First-principles data

Formula	Space group	System	Method	Remark	Result
H2 O4 P1 Tl1	P2_1/c	(10-2) slab, terminated by a half layer of Tl2H over O, from the bulk band edges	DFT (r2SCAN)	-	CBM depth below vacuum 1.45 eV
Mg5TeSe4	I-4m2	Se migration by the interstitial mechanism, path: the easiest that leads in all three directions	r2SCAN+rVV10 on a learned potential's paths	-	activation energy for migration in all three dimensions 0.74 eV
La1 O4 V1	P2_1/c	La antisite on the vanadium site (La_V)	r2SCAN with HSE06 band edges	-	N_unpaired (q = +4) 0.00; N_unpaired (q = +2) 0.00; N_unpaired (q = +1) 1; N_unpaired (q = 0) 0.00; N_unpaired (q = -2) 0.00
rutile SnO2	P42/mnm	vacancy of O next to a vacancy of Sn	PBE0	v_O–v_Sn can rearrange into a lower defect	(−1/−2) CTL above the VBM 2.32 eV
Al2 Ge1 Se1	I-42d	(110) slab, terminated by Al2 Ge1 Se1 over Al2 Ge1 Se1, from the bulk band edges	DFT (r2SCAN)	-	CBM depth below vacuum 3.75 eV
Cu2 Mg1 Si1 Te4	I-42m	P dopant on a Si site (P_Si)	hybrid DFT (HSE06)	-	(+1/0) CTL above the VBM 0.67 eV; (+1/0) CTL below the CBM 0.90 eV; (0/−1) CTL above the VBM 1.12 eV; (0/−1) CTL below the CBM 0.44 eV
(Al0.875As0.125)2O3	R-3c	configurationally random alloy	DFT (r2SCAN)	-	heat of mixing 123.7 meV/atom; interaction parameter Ω 2.828 eV per shared site; theoretical density 4.20 g/cm3; deviation from Vegard's law, (V − V_Vegard)/V_Vegard -6.5 %
trigonal Li2ZrF6	-	(10-10) slab, terminated by LiF2 over ZrF2	DFT (r2SCAN)	-	specific surface energy 0.36 J m-2
CaF2	Fm-3m	O on F's site next to Y on Ca's site	DFT (r2SCAN)	the host may rearrange around O_F–Y_Ca(-2)	metastable (−1/−2) CTL above the VBM 8.04 eV
ordered InSb0.125As0.875	F-43m	(111) slab, terminated by a half layer of In over In	r2SCAN+rVV10	-	WF 4.80 eV
GdNHBr	P63mc	-	r2SCAN+rVV10	-	N–H nearest-neighbor distance 1.03 Å; Gd–N nearest-neighbor distance 2.31 Å; H–Br nearest-neighbor distance 2.80 Å
monoclinic HfO2	-	Mg dopant on a Hf site (Mg_Hf)	hybrid DFT (HSE06)	the host may rearrange around Mg_Hf(+2); the host may rearrange around Mg_Hf(+1)	(+2/+1) CTL above the VBM 0.16 eV; (+2/+1) CTL below the CBM 5.53 eV
Cu3 Sb4 Y3	I-43d	Cu vacancy (V_Cu), in the growth that favours it most	r2SCAN with HSE06 band edges	-	E_f(q = 0, EF = E_VBM) 0.64 eV; E_f(q = -1, EF = E_VBM) 0.65 eV
AgSiF5	C2/c	(110) surface, ending in Ag over F, from the bulk band edges	DFT (r2SCAN)	-	E_vac − E_VBM 7.53 eV
Bi5 La3 Ti1	P6_3/mcm	(0001) slab, terminated by TiBi (out of TiBi2) over La3Bi3	r2SCAN+rVV10	-	WF 3.61 eV
ScRhO3	P21/c	(010) surface, ending in half a plane of O over Sc2O2, from the bulk band edges	hybrid DFT (HSE06)	-	E_vac − E_VBM 6.27 eV